LaCuS2 [Pmma] was studied in r2SCAN meta-GGA, where its softest optical mode frequency at q = 0 (negative if unstable) equals 29.76 cm⁻¹.

Ga2InAsSb2 [I-4m2] was studied in GGA-PBEsol, where its softest optical mode frequency at q = 0 (negative if unstable) equals 41.15 cm⁻¹, its average κ_L at 300 K equals 8.968 W/mK, its κ_ph(300 K) perpendicular to the c axis equals 9.985 W/mK and its mean phonon thermal conductivity κ_ph at 300 K, excluding phonon-isotope scattering equals 9.048 W/mK.